Calculated properties

Crystal  Space group  Method  Lowest optical phonon frequency at Γ (imaginary shown as negative) [cm-1]  Mean high-frequency relative permittivity  n_∞ (orientational average)  Linear birefringence (e-ray index minus o-ray index)
rhombohedral TlHCl₂  R3̄m, no. 166  r²SCAN  -36.54  2.682  1.638  0.093